Computed values

Zr4Ir2Co in R-3m, at 4 GPa by PBEsol => electronic density of states near the Fermi level (within about 0.2 eV) 0.742 states/eV per atom, spin polarization ratio near the Fermi energy 18.99 %, largest local spin magnetic moment μ_spin 0.869 Bohr magnetons